r²SCAN+SOC run on Pt3Rh (Fmmm) finished: atomic volume = 14.9 Å^3/atom
HSEsol run on SnGe3S2Se2 (R3m), (11-20) surface, 9.8 Å film finished: calculated band gap = 0.84 eV